DFT results

Within DFT-r2SCAN, Ba$_{2}$CaGeTe$_{4}$ (space group No. 10) (lattice fixed to that of Ba$_{2}$CaSnTe$_{4}$) is found to have a min. optical phonon freq. at Γ (imag. as negative) of -73.85 1/cm, an orientationally averaged electronic relative permittivity ε$_{r}$,∞ of 7.814 and an orientationally averaged refractive index in the long-wavelength limit of 2.795.
Ir$_{2}$Ni$_{2}$GeSi (space group No. 99) was studied in DFT-HSE06, where its min. optical phonon freq. at Γ (imag. as negative) equals 69.10 1/cm.
Within PET-MAD-S 1.6 (machine-learned potential), Cu$_{2}$ZnSnSe$_{3}$Te (space group No. 8) is found to have a min. optical phonon freq. at Γ (imag. as negative) of 59.16 1/cm.
Zn$_{2}$SnGeP$_{4}$ (space group No. 82) was studied in DFT-PBEsol, where its min. optical phonon freq. at Γ (imag. as negative) equals 85.70 1/cm, its mean κ$_{lat}$ (T = 300 K) equals 32.13 W/mK, its phonon thermal conductivity perpendicular to the c-axis at 300 K equals 32.13 W/mK, its κ$_{L}$ along the c axis at 300 K equals 32.14 W/mK and its mean phonon thermal conductivity κ$_{ph}$ at 300 K, excluding phonon-isotope scattering equals 36.17 W/mK.
Within DFT (LDA), NaBrF$_{2}$ (space group No. 194) is found to have a min. optical phonon freq. at Γ (imag. as negative) of -49.02 1/cm.
In$_{2}$PBi (space group No. 160) was studied in DFT-PBEsol, where its min. optical phonon freq. at Γ (imag. as negative) equals 18.48 1/cm.
Mg$_{2}$Pd$_{3}$As (space group No. 166) was studied in SevenNet-0 (machine-learned potential), where its min. optical phonon freq. at Γ (imag. as negative) equals -46.47 1/cm.
Cd$_{3}$In$_{2}$GaP$_{3}$Se$_{3}$ (space group No. 8) (+1.6% (010) biaxial strain) was studied in PET-OMat-S (machine-learned potential), where its min. optical phonon freq. at Γ (imag. as negative) equals 46.02 1/cm.